r2SCAN meta-GGA predicts that interstitial H (charge 0; as H on metal; nearest metals Ga at 1.8 Å, In at 2.0 Å, Zn at 2.4 Å, In at 2.5 Å and Ga at 2.8 Å) in amorphous mixed oxide of indium, gallium and zinc in the atomic proportions 3:2:1 (remark: not checked against measurements; a learned potential made the glass; the structure isn't a minimum in HSE06; this form is never the stable one in HSE06) has a normalized participation ratio of the spin density (~170-atom cell) of 0.079.